r2SCAN+SOC run on Pt2B (space group P63/mmc), +2.25% biaxial strain in the (0001) plane finished: near-Fermi-level density of states (DOS, window half-width ≈ 0.2 eV) = 0.517 states/eV per atom, average in-plane stress (σxx + σyy)/2 (tensile > 0) = 6.750 GPa
hybrid DFT (HSE06) run on ordered In0.75Ga0.25P0.75As0.25 (space group #38), ε_biax = +1% in the (001) plane finished: longest Ga–X distance (X = first-shell neighbor) = 2.510 Å, relative change in the (001) interplanar spacing = -1.022 %